Compound; Symmetry; System; Theory; Remark; Result
ZrSiC2; P63mc; -3% biaxial strain in the (0001) plane; PBEsol; -; "length of lattice vector a 3.186 Å; lattice parameter c 11.41 Å; calculated density 4.746 g/cc; average distance from each atom to its closest neighbor 1.953 Å; shortest C–neighbor distance in the first coordination shell 1.900 Å; longest C–X distance (X = first-shell neighbor) 2.090 Å"
RbK2Mn2F7; I4/mmm; +1% biaxial strain in the (001) plane; MACE-MPA-0 (machine-learned potential); "not the ground state; without LO-TO splitting"; highest optical phonon frequency at Γ 370 1/cm
CdMnSeTe; R3m; moments aligned ferromagnetically; WC; -; net magnetization 1.25 μB/atom
ordered Ge0.5Si0.5O2; Cmmm; -; PET-OMat-S (machine-learned potential); -; minimum optical phonon frequency ω_min at the Γ point (imaginary modes negative) 141.2 1/cm
Hf3ZrTi2N6; P-1; -; LDA; doubtful: it includes the strain energy of another functional's geometry; formation energy per atom -2.16 eV/atom
Li7SbO6; R3; -; PBE0@PBE; -; computed direct band gap 6.338 eV
ordered Ta0.5Nb0.5Al3; P4/mmm; -; PBEsol; -; "length of lattice vector a 3.826 Å; lattice parameter c 8.536 Å; calculated density 5.790 g/cc; average distance from each atom to its closest neighbor 2.706 Å; shortest Al–neighbor distance in the first coordination shell 2.706 Å; longest Al–X distance (X = first-shell neighbor) 2.870 Å"
PbSi4C7; P-6; P = 3 GPa; GW (G0W0@PBE); -; computed bandgap energy 0.43 eV